Simulation summary

We ran r²SCAN on Bi$_2$Sb$_2$S$_3$TeSe$_2$ in Cm, no. 8 and found that its mean electron effective mass is 0.18 m_e. We ran GGA-PBE on the (001) surface plane of B1 ZrC (7.1 Å film) and found that its work function is 3.82 eV. When ZrC (Fm-3m) is measured, the work function is 3.8 eV.